First-principles data

Crystal; Space group; System; Theory; Remark; Surface energy [J/m^2]
Pr2Zr2O7; Fd-3m; (111) surface; r2SCAN; may be polar; 1.56
CuInSeS; No. 24; (101)-oriented surface; r²SCAN+rVV10; -; 0.62
BiCu16Al15Se16S16; C2; (011) surface; r2SCAN; -; 0.48
HfPtZn2 intermetallic; No. 225; (111)-oriented surface; r2SCAN; -; 1.76
Cs6K3AlSb4 (cesium potassium aluminum antimonide); No. 194; (10-11)-oriented surface; r²SCAN+rVV10; -; 0.34
YGeTe3; No. 12; (100)-oriented surface; r²SCAN+rVV10; -; 0.18
Mn3Ga4 intermetallic; No. 12; (11-3)-oriented surface; r2SCAN; -; 1.11
Zr6FeAl2 intermetallic; No. 189; (11-21)-oriented surface; r2SCAN; -; 1.75
L12-ordered CoPt3; -; (111)-oriented surface; r2SCAN; -; 1.73
Y3Pt2Ga9 intermetallic; No. 71; (011)-oriented surface; r2SCAN; -; 1.11
Ba3Ge5; Cmcm; (221) surface; LDA; -; 0.67
Tl3SiTe3; No. 2; (1-10)-oriented surface; r²SCAN+rVV10; -; 0.28